Compound	Symmetry	Theory	Result	observed
Sr3Pt17Au5	No. 12	r2SCAN	calculated density 16.28 g cm⁻³; energy above the lowest-energy combination of other phases 44 meV per atom; crystal binding energy relative to isolated atoms 5.15 eV atom⁻¹; N(EF) 0.74 per eV per atom	-
CuCl2	C2/m	PBE	calculated density 2.66 g cm⁻³; energy above the lowest-energy combination of other phases -139 meV per atom; crystal binding energy relative to isolated atoms 2.69 eV atom⁻¹	CuCl2 (phase not stated): density 3.4 g/cm³ (monoclinic)
BaTm2NiO5	No. 71	PBE	calculated density 8.43 g cm⁻³; energy above the lowest-energy combination of other phases 98 meV per atom	-
LiGd4RhSi4	P21/m	r2SCAN	calculated density 6.84 g cm⁻³; energy above the lowest-energy combination of other phases 17 meV per atom; crystal binding energy relative to isolated atoms 5.01 eV atom⁻¹; N(EF) 0.38 per eV per atom	-
Pd3SeS5	No. 4	r²SCAN+rVV10	calculated density 5.26 g cm⁻³; energy above the lowest-energy combination of other phases 9 meV per atom; crystal binding energy relative to isolated atoms 3.82 eV atom⁻¹	-
ThNbN3	No. 62	PBE	calculated density 9.21 g cm⁻³; energy above the lowest-energy combination of other phases -110 meV per atom; crystal binding energy relative to isolated atoms 7.16 eV atom⁻¹	-
NiCr2O4	C2/m	r2SCAN	calculated density 5.29 g cm⁻³; energy above the lowest-energy combination of other phases 27 meV per atom; crystal binding energy relative to isolated atoms 5.33 eV atom⁻¹	NiCr2O4 (spinel, Fd-3m): density 5.27 g/cm³
EuH2S2	No. 11	r²SCAN+rVV10	calculated density 3.88 g cm⁻³; energy above the lowest-energy combination of other phases 66 meV per atom; crystal binding energy relative to isolated atoms 3.70 eV atom⁻¹	-